CsNa2TaSe3O (space group Cm), P = 3 GPa
functional: evGW0@r2SCAN
computed band-gap energy: 4.72 eV

Mn3Cu2IrSi6 (space group C2/m)
functional: SevenNet-0 (machine-learned potential)
average volume per atom: 12.0 Å³ per atom

CaYSe2 (space group P4/mmm)
functional: SevenNet-l3i5 (machine-learned potential)
average volume per atom: 24.9 Å³ per atom

Pb3Au2Zn2P4 (space group P-3m1)
functional: PET-OMat-S (machine-learned potential)
incompressibility: 65 GPa

SrTlO6I (space group P312)
functional: DFT-r2SCAN
remark: doubtful
hole effective mass (harmonic mean over directions): 5.712 m0

TaV3Co4Ge4 (space group P-1)
functional: MACE-MPA-0 (machine-learned potential)
formation energy: -0.34 eV/atom

Cd2PbSe2Te (space group P3m1)
functional: MACE-MPA-0 (machine-learned potential)
average volume per atom: 35.3 Å³ per atom

Al5Ga3N8 (space group C222)
functional: TASK
computed band-gap energy: 3.88 eV

K2NiBr4 (space group I4/mmm)
functional: DFT-r2SCAN
density: 3.541 g/cm^3
mean NN distance: 2.769 angstrom
cell parameter a: 5.145 angstrom
c: 16.18 angstrom
average distance from the Br site to the atoms in its nearest-neighbour shell: 2.568 angstrom

MnGe4Se5 (space group I4)
functional: DFT-PBEsol
remark: not the ground state
magnetic moment per atom: 0.50 μ_B/atom

MgBeZn2Se4 (space group C2)
functional: DFT-r2SCAN
computed band-gap energy: 2.73 eV

silver indium selenide (AgInSe2) (space group P42/m), uniaxial strain ∥ [100]: +1%
functional: DFT-HSE06
electron effective mass m*: 0.43 m0

HfRh4In2Si (space group P4/mmm), (001)-plane biaxial strain: -1%
functional: DFT-HSE06
computed band-gap energy: 0.00 eV

InMgSb (space group R3m)
functional: WC
density of states N(E) averaged over approximately E_F ± 0.2 eV: 0.337 states/eV per atom

Zr3Ni2Cu (space group P4/mmm)
functional: EAM (force field)
lowest optical phonon frequency at Γ (imaginary shown as negative): 102.4 1/cm

BaCr3O4 (space group Cmmm)
functional: PET-OMat-S (machine-learned potential)
remark: not the ground state
average volume per atom: 16.6 Å³ per atom

Nb2Sn3S10 (space group C2/m)
functional: PET-OMat-S+D3(BJ) (machine-learned potential)
lowest optical phonon frequency at Γ (imaginary shown as negative): -61.33 1/cm

LiHg2InSe2S2 (space group P-4), (001)-plane biaxial strain: -1%
functional: DFT-HSE06
computed band-gap energy: 1.52 eV

VHf2TaSi4 (space group Pmmm), P = 6 GPa
functional: DFT-PBEsol
average volume per atom: 14.9 Å³ per atom

Sn3Pb3Se5Te (space group P3m1)
functional: SCAN+rVV10
average volume per atom: 29.0 Å³ per atom

AgBC4PN3 (space group R3m), +1.2% uniaxial strain along [11-20]
functional: DFT-r2SCAN
remark: doubtful
electron effective mass m*: 3.00 m0

TiAu6Ag (space group C2/m)
functional: EAM (force field)
remark: without LO-TO splitting
highest-frequency Γ mode without LO–TO splitting: 197 1/cm

TlNaCdS2 (space group P2/c)
functional: Hartree-Fock
computed band-gap energy: 7.36 eV

PtCu (space group C2), (100)-plane biaxial strain: -2.4%
functional: DFT-r2SCAN
average volume per atom: 13.3 Å³ per atom

Na4HgP2 (space group R-3m), uniaxial strain ∥ [0001]: -0.75%
functional: DFT-PBEsol
remark: doubtful
electron effective mass m*: 0.22 m0

Cd2SnSe3S (space group Cm), Cm-ordered, unlike-pair fraction 50%
functional: PET-OMAD-S (machine-learned potential)
transverse sound velocity v_t of the polycrystalline aggregate: 1.656 km s⁻¹
θ_D from the mean sound velocity: 183.7 K

Ni6ZnPb (space group P-6m2)
functional: PET-OMat-S (machine-learned potential)
average volume per atom: 12.6 Å³ per atom

TaNb2Cr2N5 (space group Imm2), P = 10 GPa
functional: DFT-PBEsol
average volume per atom: 9.5 Å³ per atom

Lu4SbSe3 (space group I4/mmm)
functional: DFT-PBEsol
lowest optical phonon frequency at Γ (imaginary shown as negative): 39.22 1/cm

Pd7Cu (space group Fm-3m)
functional: DFT-HSE06
remark: doubtful: it includes the strain energy of another functional's geometry
formation energy: -0.09 eV/atom

KCuH3 (space group I4/mmm), using the KAuH3 cell parameters
functional: PET-OMat-S (machine-learned potential)
single-crystal elastic constant C44: 9.55 GPa
ν (Hill average): -0.017
polycrystalline longitudinal sound velocity: 2.542 km s⁻¹
transverse sound velocity v_t of the polycrystalline aggregate: 1.812 km s⁻¹
θ_D from the mean sound velocity: 235.8 K

Cs2MoBr5I (space group I4mm), (001)-plane biaxial strain: -2.25%
functional: MACE-MPA-0 (machine-learned potential)
average volume per atom: 38.0 Å³ per atom